DFT results

- antiperovskite AlLu₃C: r2SCAN lowest optical-branch frequency at the BZ center (negative for an imaginary mode) 91.22 cm^-1
- InAgCu₇ (Imm2): MACE-MPA-0 (machine-learned potential) lowest optical-branch frequency at the BZ center (negative for an imaginary mode) 76.84 cm^-1